With r2SCAN, we obtain for TlAsTeO6 [#149] an average Bader charge of Tl of 0.88 e, an average Bader charge of As of 2.83 e, an average Bader charge of Te of 3.39 e and an average Bader charge of O of -1.18 e. With r2SCAN+rVV10, we obtain for C16H13ClO2 [#4] an energy separation between the two highest valence bands of 0.00 eV. Calculations on intermetallic Sr5MgZn4 [#123] with r2SCAN yield an imaginary dielectric function ε2 (interband only) at 3 eV of 4.2 and an imaginary dielectric function ε2 (interband only) at 5 eV of 3.7. Calculations on intermetallic Sr2Mg16Ag [#160] with r2SCAN yield an avg. Bader vol. (Sr) of 23.5 Å^3, an avg. Bader vol. (Mg) of 17.6 Å^3 and an avg. Bader vol. (Ag) of 40.2 Å^3. Calculations on lanthanum iron rhenium oxide (La5FeRe3O16) [#2] with r2SCAN+U yield a hull distance of 16 meV/atom, a theoretical density of 7.99 g/cm^3 and a formation enthalpy with spin-orbit coupling of -2.885 eV atom⁻¹. With r2SCAN+rVV10 shifted to the HSE06 gap, we obtain for (NH4)2SO4 [Pna21] a long-wavelength index of refraction of 1.54, an electronic part of the relative permittivity (εel) of 2.39, a n(589 nm) of 1.55, a long-wavelength birefringence of 0.006, a Δn at 589 nm of 0.006 and an Abbe number of 85. As measured, (NH4)2SO4 (mascagnite) has a refractive index of 1.523 (biaxial crystal). Calculations on intermetallic Sc2RuGa [#123] with r2SCAN yield an avg. Bader vol. (Sc) of 10.8 Å^3, an avg. Bader vol. (Ru) of 25.5 Å^3 and an avg. Bader vol. (Ga) of 22.3 Å^3. Calculations on LuCuSeS [#156] with r2SCAN yield an electron band mass of 0.77 m_0. Calculations on AgNiSbS3 [#19] with r2SCAN yield an average Bader charge of Ag of 0.44 e, an average Bader charge of Ni of 0.56 e, an average Bader charge of Sb of 1.18 e and an average Bader charge of S of -0.73 e. With r2SCAN, we obtain for Y5Pd2In4 [Pbam] (remark: metallic, and in good metals electrons carry most of the heat) a Pugh's ratio B/G of 1.91, a P-wave velocity VP of 4.21 km s⁻¹, a S-wave velocity VS of 2.34 km s⁻¹, a Debye velocity of 2.60 km s⁻¹, a Debye characteristic temperature of 267 K and a lower limit of lattice thermal conductivity of 0.59 W/m·K. With r2SCAN, we obtain for intermetallic Pt4Cu5Ag [#47] a real part of the dielectric function at 633 nm of -7.7 and an imaginary relative permittivity (2nk) at 633 nm of 18. Calculations on rubidium sodium neptunium telluride (Rb3NaNp2Te6) [#12] with HSE06 yield a theoretical minimum direct band gap of 1.70 eV.